Calculated properties

r2SCAN run on BaCa3(CO3)4 (R32, No. 155) (remark: has imaginary modes) finished: most imaginary phonon frequency = -44 cm-1, highest phonon frequency = 1577 cm-1, highest longitudinal phonon frequency at gamma = 1577 cm-1
r2SCAN run on Bi2Si2O7 (C2/m, No. 12) (remark: has imaginary modes) finished: most imaginary phonon frequency = -49 cm-1, highest phonon frequency = 1107 cm-1, highest longitudinal phonon frequency at gamma = 1107 cm-1
r2SCAN run on LaTaO4 (Pbca) (remark: has imaginary modes) finished: most imaginary phonon frequency = -89 cm-1, highest phonon frequency = 914 cm-1
r²SCAN+rVV10 run on Sb (Pm-3m) (remark: has imaginary modes) finished: most imaginary phonon frequency = -120 cm-1, highest phonon frequency = 156 cm-1
r2SCAN run on Pd7Ge (Fm-3m, No. 225) (remark: has imaginary modes) finished: most imaginary phonon frequency = -38 cm-1, highest phonon frequency = 240 cm-1
r²SCAN+U run on Ti5TaO12 (C2/m, No. 12) (remark: has imaginary modes) finished: most imaginary phonon frequency = -410 cm-1
r2SCAN run on LiSrTa2O6(OH) (Ama2, No. 40) (remark: has imaginary modes) finished: most imaginary phonon frequency = -51 cm-1, highest phonon frequency = 3684 cm-1, highest longitudinal phonon frequency at gamma = 3684 cm-1
r2SCAN run on Sr2InTaO6 (Fm-3m, No. 225) (remark: has imaginary modes) finished: most imaginary phonon frequency = -168 cm-1, highest phonon frequency = 877 cm-1
r2SCAN run on tungsten(VI) oxide (Pnma, No. 62) (remark: has imaginary modes) finished: most imaginary phonon frequency = -283 cm-1, highest phonon frequency = 1063 cm-1
r2SCAN run on Ag6MgS4 (P4_2/nmc, No. 137) (remark: has imaginary modes) finished: most imaginary phonon frequency = -48 cm-1, highest phonon frequency = 398 cm-1, highest longitudinal phonon frequency at gamma = 398 cm-1
r²SCAN+rVV10 run on PdAu2F8 (C2/m, No. 12) (remark: has imaginary modes) finished: most imaginary phonon frequency = -102 cm-1, highest phonon frequency = 576 cm-1, highest longitudinal phonon frequency at gamma = 576 cm-1
r2SCAN run on beta-lithium nitride (remark: has imaginary modes) finished: most imaginary phonon frequency = -67 cm-1, highest phonon frequency = 706 cm-1, highest longitudinal phonon frequency at gamma = 654 cm-1
r²SCAN+rVV10 run on LaBi5O9 (Cm, No. 8) (remark: has imaginary modes) finished: most imaginary phonon frequency = -129 cm-1, highest phonon frequency = 625 cm-1, highest longitudinal phonon frequency at gamma = 625 cm-1
r²SCAN+U run on MgMn3F8 (Pm-3m) (remark: has imaginary modes) finished: most imaginary phonon frequency = -144 cm-1, highest phonon frequency = 467 cm-1, highest longitudinal phonon frequency at gamma = 462 cm-1
r²SCAN+U run on CsMnHP3O10 (C2, No. 5) (remark: has imaginary modes) finished: most imaginary phonon frequency = -448 cm-1, highest phonon frequency = 1355 cm-1, highest longitudinal phonon frequency at gamma = 1353 cm-1
r²SCAN+U run on NiInO3 (Pnma) (remark: has imaginary modes) finished: most imaginary phonon frequency = -309 cm-1
r2SCAN run on CaCrOTe2 (C2/m, No. 12) (remark: has imaginary modes) finished: most imaginary phonon frequency = -20 cm-1, highest phonon frequency = 548 cm-1
r²SCAN+rVV10 run on Sb2Te2O7 (C2/m) (remark: has imaginary modes) finished: most imaginary phonon frequency = -63 cm-1, highest phonon frequency = 784 cm-1, highest longitudinal phonon frequency at gamma = 784 cm-1
r2SCAN run on Sr2CaRuO6 (I4/m, No. 87) (remark: has imaginary modes) finished: most imaginary phonon frequency = -18 cm-1
r2SCAN run on MnMo2S4 (C2/m, No. 12) (remark: has imaginary modes) finished: most imaginary phonon frequency = -144 cm-1, highest phonon frequency = 434 cm-1
r2SCAN run on YRhIn (P-62m, No. 189) (remark: has imaginary modes) finished: most imaginary phonon frequency = -21 cm-1, highest phonon frequency = 197 cm-1
r²SCAN+U run on MnInF3 (Pm-3m) (remark: has imaginary modes) finished: most imaginary phonon frequency = -61 cm-1, highest phonon frequency = 477 cm-1, highest longitudinal phonon frequency at gamma = 433 cm-1
r²SCAN+U run on BaAg2MnV2O8 (P-3, No. 147) (remark: has imaginary modes) finished: most imaginary phonon frequency = -24 cm-1, highest phonon frequency = 930 cm-1, highest longitudinal phonon frequency at gamma = 922 cm-1
r2SCAN run on barium cadmium tantalate (P-3m1, No. 164) (remark: has imaginary modes) finished: most imaginary phonon frequency = -36 cm-1, highest phonon frequency = 845 cm-1, highest longitudinal phonon frequency at gamma = 835 cm-1